First-principles data

We ran PBE on LiCu2Sn (space group P63/mmc) and found that its density is 6.77 g/cm³, its energy above competing phases is 1 meV/atom, its cohesive energy is 3.15 eV/atom and its states at Fermi level is 0.23 per eV per atom.
When Ag2Cr2O7 (space group C2/m) is calculated with HSE06, the theoretical band gap is 1.89 eV.
When Os4GeSi3 (space group R3) is calculated with r2SCAN, the volume is 13.8 Å³ per atom.
We ran r2SCAN on tantalum ruthenium hydride (TaRu$_{3}$H) (space group Pm$\bar{3}$m) and found that its volume is 12.0 Å³ per atom.